Computed values

Task: estimate the LDA result for Y$_3$ZnGa$_2$ (No. 139) (ordered, space group I4/mmm, 56% unlike pairs).
Answer: average DOS within approximately ±0.4 eV of the Fermi level 0.617 states/eV per atom

Task: estimate the BEEF-vdW result for In$_5$AlN$_6$ (No. 6).
Answer: cell volume per atom 15.3 A^3/atom

Q: What does HSE06 give for Zn$_3$STe$_2$ (No. 21) (under biaxial strain of -0.75% in the (001) plane)?
A: The calculated band-gap energy is 1.20 eV.

Q: What does mTASK give for PbGeSi (P-3m1) (-2.4% biaxial strain in the (0001) plane)?
A: The average DOS within approximately ±0.2 eV of the Fermi level is 0.282 states/eV per atom.

Q: What does rMS-RPBEl give for MoNi$_3$Ge$_2$Si$_2$ (No. 38)?
A: The calculated band-gap energy is 0.00 eV.

Q: What does GAM give for V$_2$Pt$_6$B (No. 225)?
A: The average DOS within approximately ±0.2 eV of the Fermi level is 1.125 states/eV per atom, the spin polarization near the Fermi level is 96.19 % and the maximum local spin moment is 2.229 Bohr magnetons.

Q: What does SevenNet-0 (machine-learned potential) give for NaDySSe (No. 160)?
A: The lowest ω$_{opt}$(Γ) (< 0 if imaginary) is 95.71 cm-1.

Task: estimate the HSE06 result for Sr$_3$Au$_2$Sn$_3$Pb (No. 1) (ordered, space group P1, 50% unlike pairs) (remark: doubtful: it includes the strain energy of another functional's geometry).
Answer: formation enthalpy -0.61 eV atom⁻¹